{"compound": "monoclinic hafnium dioxide", "space_group": "#14", "system": "Nb_Hf, charge -1, spin 1, about C1 symmetry, nucleus: Hf with 7 O at 2.06 to 2.25 Å, 3.38 Å from the atom with the most spin", "method": "r²SCAN on HSE06 geometries", "remark": "hardly checked against measurements for such a metal; the isotropic part lacks core polarization", "¹⁷⁷Hf isotropic hyperfine parameter a_iso [MHz]": 2.99, "axial part (A∥ − A_iso)/2 of the ¹⁷⁷Hf hyperfine tensor [MHz]": 0.23}